Simulation summary

| crystal | space group | system | method | remark | result |
|---|---|---|---|---|---|
| cubic GaIr$_{2}$V | Fm-3m, no. 225 | - | DFT (LDA) | - | formation energy from the elements -0.29 eV/atom |
| orthorhombic Mg$_{3}$PdIr$_{2}$ | Cmmm, no. 65 | - | hybrid DFT (HSE06) | - | bulk modulus B$_{0}$ 139 GPa |
| BaAgC2 | P4/mmm | - | DFT (r2SCAN) | - | formation energy from the elements 1.51 eV/atom |
| rhombohedral ZnGaScO$_{4}$ | R3m, no. 160 | - | rVV10 | - | mean atomic volume 11.8 Å³ per atom |
| tetragonal PtPd$_{2}$V | P4/mmm, no. 123 | -2.4% biaxial strain parallel to (100) | hybrid DFT (HSE06) | doubtful: the cells may be in different spin or electronic states, so their differences needn't come from the stated change | magnetic moment per atom 0.41 μB per atom |
| CuHg₂ScTe₄ | Cm | - | hybrid DFT (HSE06) | - | theoretical minimum vertical band gap 1.111 eV |
| RhPt2Sn | P4/mmm | +1.2% uniaxial strain along [110] | DFT (r2SCAN) | - | mean strain normal to the load axis -0.359 % |
| tetragonal Cu$_{6}$NiPt | P4/mmm, no. 123 | - | AM05 | - | mean atomic volume 11.7 Å³ per atom |
| monoclinic TiSn$_{2}$Se$_{4}$S$_{2}$ | C2/m, no. 12 | - | DFT (r2SCAN) | doubtful: it includes the strain energy of another functional's geometry | formation energy from the elements -0.71 eV/atom |
| Ga3PAs2 | Imm2 | - | DFT-PBEsol | - | theoretical band gap 0.85 eV |
| cubic In$_{2}$OsTi | F-43m, no. 216 | - | BEEF-vdW | - | wavenumber of the lowest-lying optical phonon at the Brillouin zone centre (negative if imaginary) 76.80 1/cm |
| monoclinic Ni$_{2}$Pt$_{3}$ | C2/m, no. 12 | - | DFT (r2SCAN) | - | formation energy from the elements -0.09 eV/atom |